{"formula": "gaseous NClBr2", "case": "name: dibromochloroamine", "xc": "ωB97M-V//ωB97X-D3(BJ)", "contribution of bromine 4p atomic orbitals to the molecular orbital holding the excess electron in the relaxed anion [%]": 89, "contribution of nitrogen 2p atomic orbitals to the molecular orbital holding the excess electron in the relaxed anion [%]": 7}